| Crystal | Symmetry | Theory | Result |
|---|---|---|---|
| AgBCaNi3 | P6/mmm | r²SCAN | ħω_p,a 2.8 eV; ωp (E ∥ c) 5.3 eV |
| RhRu4Ti5 | P4/mmm | r²SCAN | unscreened plasma frequency 3.9 eV; square root of the mean-square Fermi velocity 0.46 ×10⁶ m/s; logarithmic average phonon frequency ω_log 19 meV; α²F(ω)/ω-weighted RMS phonon energy 23 meV; λ⟨ω²⟩ 170 meV²; phonon energy ħω where cumulative λ(ω) reaches λ/2 20 meV |
| CaSi3 | I4/mmm | r²SCAN | unscreened plasma frequency 4.6 eV; square root of the mean-square Fermi velocity 0.73 ×10⁶ m/s; density of states at the Fermi level for both spins 0.28 per eV per atom; electron-phonon coupling parameter λep 0.52; electron–phonon transport coupling constant λtr 0.55; λtr-weighted median phonon energy 21 meV |
| NiAs-type CuSn | P63/mmc | PBEsol with spin–orbit coupling | ħω_p,a 8.4 eV; ωp (E ∥ c) 7.5 eV |